{"compound": "bare TiN(100)", "system": "MoO2Cl2 adsorbed on a full inhibitor layer of benzaldehyde (bound by benzaldehyde → benzaldehyde*; 2.2 per nm²), 1.78 nm² cell", "method": "transition-state theory on optB88-vdW//r²SCAN+rVV10", "remark": "not checked against measurements; its electronic state is in doubt; with estimated vibrations", "Arrhenius activation energy of molecular desorption (400 °C) [eV]": 1.61, "log10 of the rate constant of molecular desorption in s⁻¹ (250 °C)": 3.6, "log10 of the rate constant of molecular desorption in s⁻¹ (400 °C)": 7.1, "log10 of the rate constant of molecular desorption in s⁻¹ (550 °C)": 9.2}
{"compound": "bare Ru(0001) surface", "system": "bis(hexafluoroacetylacetonato)copper adsorbed on a full inhibitor layer of aniline (bound by aniline → C6H6N* + ½ H2; 1.9 per nm²), less one molecule per cell,, 1.57 nm² of surface per supercell", "method": "transition-state theory on optB88-vdW//r²SCAN+rVV10", "remark": "not checked against measurements; with estimated vibrations", "Arrhenius activation energy of molecular desorption (250 °C) [eV]": 3.65, "log10 of the rate constant of molecular desorption in s⁻¹ (150 °C)": -22.2, "log10 of the rate constant of molecular desorption in s⁻¹ (250 °C)": -13.9, "log10 of the rate constant of molecular desorption in s⁻¹ (350 °C)": -8.3}
{"compound": "amorphous HfO2 with 6.7 OH per nm²", "system": "HfCl4 adsorbed on a full inhibitor layer of 1,2-ethanedithiol (bound by ethanedithiol + OH* → C2H5S2* + H2O; 3.3 per nm²), less one molecule per cell,, 1.19 nm² cell", "method": "transition-state theory on optB88-vdW//r²SCAN+rVV10", "remark": "not checked against measurements; one patch of a glass that a learned potential made; with estimated vibrations", "Arrhenius activation energy of molecular desorption (250 °C) [eV]": 1.34, "log10 of the rate constant of molecular desorption in s⁻¹ (150 °C)": 1.7, "log10 of the rate constant of molecular desorption in s⁻¹ (250 °C)": 4.8, "log10 of the rate constant of molecular desorption in s⁻¹ (350 °C)": 6.8}
{"compound": "alpha-cristobalite SiO₂(101) with 4.9 surface hydroxyls per nm² present as single silanols", "system": "(cyclopentadienyl)tris(dimethylamido)hafnium adsorbed, 1.63 nm² of surface per supercell", "method": "transition-state theory on r²SCAN+rVV10", "remark": "not checked against measurements", "Arrhenius activation energy of molecular desorption (250 °C) [eV]": 1.05, "log10 of the prefactor of molecular desorption in s⁻¹ (250 °C)": 19.7, "log10 of the rate constant of molecular desorption in s⁻¹ (150 °C)": 7.2, "log10 of the rate constant of molecular desorption in s⁻¹ (250 °C)": 9.6, "log10 of the rate constant of molecular desorption in s⁻¹ (350 °C)": 11.2, "log10 of the rate constant of molecular desorption in s⁻¹ (450 °C)": 12.3}
{"compound": "bare Cu(110) surface", "system": "MoO2Cl2 adsorbed, 1.08 nm² of surface per supercell", "method": "transition-state theory on r²SCAN+rVV10", "remark": "a structure isn't fully relaxed", "Arrhenius activation energy of molecular desorption (250 °C) [eV]": 2.82, "log10 of the prefactor of molecular desorption in s⁻¹ (250 °C)": 17.6, "log10 of the rate constant of molecular desorption in s⁻¹ (150 °C)": -16.0, "log10 of the rate constant of molecular desorption in s⁻¹ (250 °C)": -9.5, "log10 of the rate constant of molecular desorption in s⁻¹ (350 °C)": -5.2, "log10 of the rate constant of molecular desorption in s⁻¹ (450 °C)": -2.1}
{"compound": "bare Mo(110) surface", "system": "MoO2Cl2 adsorbed on a full inhibitor layer of (dimethylamino)dimethyl(octyl)silane (bound by SiMe2(nOct)(NMe2) → SiC12H28N* + ½ H2; 2.6 per nm²), 1.54 nm² of surface per supercell", "method": "transition-state theory on r²SCAN+rVV10", "remark": "not checked against measurements; the adsorbed precursor is ionized, so this holds only at about one per cell; with estimated vibrations", "Arrhenius activation energy of molecular desorption (400 °C) [eV]": 1.23, "log10 of the prefactor of molecular desorption in s⁻¹ (400 °C)": 16.4, "log10 of the rate constant of molecular desorption in s⁻¹ (250 °C)": 4.5, "log10 of the rate constant of molecular desorption in s⁻¹ (400 °C)": 7.2, "log10 of the rate constant of molecular desorption in s⁻¹ (550 °C)": 8.9}
{"compound": "a-Si₃N₄ slab terminated by NH₂ (4.3 nm⁻²) and NH (4.3 nm⁻²)", "system": "Si(NCO)4 adsorbed, 1.16 nm² of surface per supercell", "method": "transition-state theory on ωB97M-V//r²SCAN+rVV10", "remark": "not checked against measurements; one patch of a glass that a learned potential made; the slab has a lower form", "Arrhenius activation energy of molecular desorption (250 °C) [eV]": 0.97, "log10 of the rate constant of molecular desorption in s⁻¹ (150 °C)": 7.9, "log10 of the rate constant of molecular desorption in s⁻¹ (250 °C)": 10.1, "log10 of the rate constant of molecular desorption in s⁻¹ (350 °C)": 11.6, "log10 of the rate constant of molecular desorption in s⁻¹ (450 °C)": 12.7}
{"compound": "bare W(110)", "system": "MoCl5 adsorbed on a full inhibitor layer of 1-octanethiol (bound by OctSH → C8H17S* + ½ H2; 6.1 per nm²), less one molecule per cell,, 1.48 nm² cell", "method": "transition-state theory on r²SCAN+rVV10", "remark": "not checked against measurements; it binds more strongly between the inhibitors; the adsorbed precursor is ionized, so this holds only at about one per cell; with estimated vibrations", "Arrhenius activation energy of molecular desorption (400 °C) [eV]": 1.12, "log10 of the prefactor of molecular desorption in s⁻¹ (400 °C)": 16.8, "log10 of the rate constant of molecular desorption in s⁻¹ (250 °C)": 6.0, "log10 of the rate constant of molecular desorption in s⁻¹ (400 °C)": 8.5, "log10 of the rate constant of molecular desorption in s⁻¹ (550 °C)": 10.0}
{"compound": "NH₂/H-terminated Si(100)-(2×1) (one of each per dimer, all NH₂ on the same side of the dimer row)", "system": "(cyclopentadienyl)tris(dimethylamido)hafnium adsorbed, 1.18 nm² of surface per supercell", "method": "transition-state theory on optB88-vdW//r²SCAN+rVV10", "remark": "not checked against measurements", "Arrhenius activation energy of molecular desorption (250 °C) [eV]": 0.81, "log10 of the rate constant of molecular desorption in s⁻¹ (150 °C)": 9.6, "log10 of the rate constant of molecular desorption in s⁻¹ (250 °C)": 11.5, "log10 of the rate constant of molecular desorption in s⁻¹ (350 °C)": 12.7}
{"compound": "amorphous MoO3 with 4.1 OH per nm² (a model of molybdenum's native oxide)", "system": "bis(ethylcyclopentadienyl)ruthenium adsorbed on a full inhibitor layer of ethanol (bound by EtOH + OH* → C2H5O* + H2O; 3.4 per nm²), 1.46 nm² cell", "method": "transition-state theory on rev-vdW-DF2//r²SCAN+rVV10", "remark": "not checked against measurements; its electronic state is in doubt; one patch of a glass that a learned potential made; with estimated vibrations", "Arrhenius activation energy of molecular desorption (250 °C) [eV]": 0.76, "log10 of the rate constant of molecular desorption in s⁻¹ (150 °C)": 9.1, "log10 of the rate constant of molecular desorption in s⁻¹ (250 °C)": 10.9, "log10 of the rate constant of molecular desorption in s⁻¹ (350 °C)": 12.1}
{"compound": "hydroxylated hexagonal La₂O₃(0001) (10.0 OH/nm²)", "system": "MoCl5 adsorbed, 1.20 nm² of surface per supercell", "method": "transition-state theory on optB88-vdW//r²SCAN+rVV10", "remark": "not checked against measurements; includes a rearrangement of the surface; the slab has a lower form; the surface has many forms, and lower ones may exist", "Arrhenius activation energy of molecular desorption (250 °C) [eV]": 4.09, "log10 of the rate constant of molecular desorption in s⁻¹ (150 °C)": -29.9, "log10 of the rate constant of molecular desorption in s⁻¹ (250 °C)": -20.5, "log10 of the rate constant of molecular desorption in s⁻¹ (350 °C)": -14.2, "log10 of the rate constant of molecular desorption in s⁻¹ (450 °C)": -9.7}
{"compound": "bare Pt(111) surface", "system": "tris(acetylacetonato)ruthenium adsorbed, 1.67 nm² of surface per supercell", "method": "transition-state theory on optB88-vdW//r²SCAN+rVV10", "remark": "not checked against measurements; its electronic state is in doubt; the adsorbed molecule has a nearly broken bond", "Arrhenius activation energy of molecular desorption (250 °C) [eV]": 2.39, "log10 of the rate constant of molecular desorption in s⁻¹ (150 °C)": -6.8, "log10 of the rate constant of molecular desorption in s⁻¹ (250 °C)": -1.3, "log10 of the rate constant of molecular desorption in s⁻¹ (350 °C)": 2.3, "log10 of the rate constant of molecular desorption in s⁻¹ (450 °C)": 5.0}
{"compound": "wurtzite-structure (B4) CoO(0001) with 5.7 bridging OH per nm², standing in for the native oxide of cobalt", "system": "MoCl5 adsorbed on a full inhibitor layer of butylphosphonic acid (bound by BuPO3H2 → PC4H10O3* + H*; 2.8 per nm²), 1.40 nm² of surface per supercell", "method": "transition-state theory on r²SCAN+rVV10", "remark": "not checked against measurements; with estimated vibrations", "Arrhenius activation energy of molecular desorption (400 °C) [eV]": 1.91, "log10 of the prefactor of molecular desorption in s⁻¹ (400 °C)": 17.5, "log10 of the rate constant of molecular desorption in s⁻¹ (250 °C)": -1.0, "log10 of the rate constant of molecular desorption in s⁻¹ (400 °C)": 3.2, "log10 of the rate constant of molecular desorption in s⁻¹ (550 °C)": 5.8}
{"compound": "bare Co(0001) surface", "system": "MoCl5 adsorbed on a full inhibitor layer of ethanol (bound by EtOH → C2H5O* + ½ H2; 5.4 per nm²), less one molecule per cell,, 1.47 nm² of surface per supercell", "method": "transition-state theory on rev-vdW-DF2//r²SCAN+rVV10", "remark": "not checked against measurements; the reference layer relaxed to a lower form; with estimated vibrations", "Arrhenius activation energy of molecular desorption (400 °C) [eV]": 2.83, "log10 of the rate constant of molecular desorption in s⁻¹ (250 °C)": -9.4, "log10 of the rate constant of molecular desorption in s⁻¹ (400 °C)": -3.3, "log10 of the rate constant of molecular desorption in s⁻¹ (550 °C)": 0.6}
{"compound": "bare (110) face of NiAl", "system": "MoO2Cl2 adsorbed on a full inhibitor layer of aniline (bound by aniline → C6H6N* + ½ H2; 4.3 per nm²), less one molecule per cell,, 0.92 nm² of surface per supercell", "method": "transition-state theory on optB88-vdW//r²SCAN+rVV10", "remark": "not checked against measurements; with estimated vibrations", "Arrhenius activation energy of molecular desorption (400 °C) [eV]": 2.08, "log10 of the rate constant of molecular desorption in s⁻¹ (250 °C)": -1.6, "log10 of the rate constant of molecular desorption in s⁻¹ (400 °C)": 2.9, "log10 of the rate constant of molecular desorption in s⁻¹ (550 °C)": 5.7}
{"compound": "bare cubic TaN(100), distorted", "system": "dichlorobis(cyclopentadienyl)hafnium adsorbed, 1.54 nm² cell", "method": "transition-state theory on optB88-vdW//r²SCAN+rVV10", "remark": "not checked against measurements; a structure isn't fully relaxed; its electronic state is in doubt; the ideal slab's distortion is peculiar to this cell", "Arrhenius activation energy of molecular desorption (250 °C) [eV]": 2.34, "log10 of the rate constant of molecular desorption in s⁻¹ (150 °C)": -9.3, "log10 of the rate constant of molecular desorption in s⁻¹ (250 °C)": -3.9, "log10 of the rate constant of molecular desorption in s⁻¹ (350 °C)": -0.3, "log10 of the rate constant of molecular desorption in s⁻¹ (450 °C)": 2.2}